Simulation summary

Q: What does r2SCAN + SOC give for CuC4NH3I (space group P-1)?
A: The valence spin splitting is 0.00 meV, the valence spin splitting coefficient α is 0.00 eV Å, the conduction spin splitting is 0.00 meV and the conduction spin splitting coefficient α is 0.00 eV Å.

Task: estimate the r2SCAN + SOC result for In₃SbTe₆ (space group P2₁/m).
Answer: valence spin splitting 0.00 meV, valence spin splitting coefficient α 0.00 eV Å, conduction spin splitting 0.00 meV and conduction spin splitting coefficient α 0.00 eV Å

Task: estimate the r2SCAN + SOC result for Rb₃B₆O₁₀Br (space group R3m).
Answer: valence spin splitting 44 meV and conduction spin splitting 0.00 meV

Task: estimate the r2SCAN + SOC result for CsGaCl₄ (space group Pnma).
Answer: valence spin splitting 0.00 meV, valence spin splitting coefficient α 0.00 eV Å, conduction spin splitting 0.00 meV and conduction spin splitting coefficient α 0.00 eV Å

Q: What does r2SCAN + SOC give for Fr₂RbScBr₆ (space group Fm3̄m)?
A: The valence spin splitting is 0.00 meV, the valence spin splitting coefficient α is 0.00 eV Å, the conduction spin splitting is 0.00 meV and the conduction spin splitting coefficient α is 0.00 eV Å.

Q: What does r2SCAN + SOC give for P₂Te₃O₁₁ (space group P2₁/c)?
A: The valence spin splitting is 0.00 meV, the valence spin splitting coefficient α is 0.00 eV Å, the conduction spin splitting is 0.00 meV and the conduction spin splitting coefficient α is 0.00 eV Å.

Task: estimate the r2SCAN + SOC result for KNbO(SeO₃)₂ (space group Cmc2₁).
Answer: valence spin splitting 0.00 meV and conduction spin splitting 0.00 meV

Q: What does r2SCAN + SOC give for CsRb₂CuO₂ (space group Pnnm)?
A: The valence spin splitting is 0.00 meV, the valence spin splitting coefficient α is 0.00 eV Å, the conduction spin splitting is 0.00 meV and the conduction spin splitting coefficient α is 0.00 eV Å.

Task: estimate the r2SCAN + SOC result for C14H8O2 (space group P21/c).
Answer: valence spin splitting 0.00 meV, valence spin splitting coefficient α 0.00 eV Å, conduction spin splitting 0.00 meV and conduction spin splitting coefficient α 0.00 eV Å

Task: estimate the r2SCAN + SOC result for Rb₂CaSn₂Se₄ (space group C2/m).
Answer: valence spin splitting 0.00 meV, valence spin splitting coefficient α 0.00 eV Å, conduction spin splitting 0.00 meV and conduction spin splitting coefficient α 0.00 eV Å

Q: What does r2SCAN + SOC give for K₂U₃O₈(TeO₃)₂ (space group P1̄)?
A: The valence spin splitting is 0.00 meV, the valence spin splitting coefficient α is 0.00 eV Å, the conduction spin splitting is 0.00 meV and the conduction spin splitting coefficient α is 0.00 eV Å.

Q: What does r2SCAN + SOC give for YNbO₂(TeO₃)₂ (space group Cmce)?
A: The valence spin splitting is 0.00 meV, the valence spin splitting coefficient α is 0.00 eV Å, the conduction spin splitting is 0.00 meV and the conduction spin splitting coefficient α is 0.00 eV Å.

Q: What does r2SCAN + SOC give for ScI₃ (space group R3̄)?
A: The valence spin splitting is 0.00 meV, the valence spin splitting coefficient α is 0.00 eV Å, the conduction spin splitting is 0.00 meV and the conduction spin splitting coefficient α is 0.00 eV Å.

Q: What does r2SCAN + SOC give for Na₂BaSi₄ (space group Ima2)?
A: The valence spin splitting is 0.00 meV, the conduction spin splitting is 0.00 meV and the conduction spin splitting coefficient α is 0.06 eV Å.

Q: What does r2SCAN + SOC give for C19H16BrOP (space group P21)?
A: The valence spin splitting is 0.00 meV and the conduction spin splitting is 0.00 meV.

Task: estimate the r2SCAN + SOC result for Li2TlPS4 (space group I-42m).
Answer: valence spin splitting 0.00 meV and conduction spin splitting 0.00 meV